Computed values

compound & symmetry & case & method & remark & result \\
\hline
monoclinic NaAuSe$_{2}$ & P2$_{1}$/c & (100) slab, thickness t = 13.6 Å & vdW-DF-cx & - & E$_{vac}$ − E$_{CBM}$ 4.4 eV \\
hexagonal Mg$_{2}$NiSi & P6$_{3}$/mmc & (10-10) slab, thickness t = 10.6 Å & HSE & - & WF 3.5 eV \\
tetragonal Pb$_{3}$Sn$_{2}$SSe$_{4}$ & I4/mmm & (100) slab, thickness t = 6.4 Å & HSE & doubtful & WF 4.1 eV \\
monoclinic In$_{5}$GaTeSe$_{5}$ & Cm & atomically thin sheet, 1-layer-thick film & r2SCAN+D3(BJ) & - & harmonic mean of the directional hole effective masses 0.287 mₑ \\